LAK run on Ir3Ru3Ti3CdMg2 (No. 44) (remark: doubtful: it includes the strain energy of another functional's geometry) finished: alloy formation enthalpy from the F-43m parent compounds MgTiRuIr and CdTiRuIr = -0.546 meV per atom
LAK run on Ir3Ru3Ti3Cd2Mg (No. 44) (remark: doubtful: it includes the strain energy of another functional's geometry) finished: alloy formation enthalpy from the F-43m parent compounds MgTiRuIr and CdTiRuIr = -3.160 meV per atom